Calculated properties

formula  symmetry  case  functional  calculated VBM–CBM gap [eV]
monoclinic AlScPAs  No. 9  -  GGA-PBEsol  1.2
Nb2FePtSn2  I-42d  -1.5% biaxial strain in the (100) plane  r²SCAN  0.7
trigonal In<sub>2</sub>La<sub>2</sub>Si<sub>3</sub>Ge  No. 156  -  r²SCAN  0.0
orthorhombic Nb<sub>3</sub>C  No. 71  -  HSE06  0.0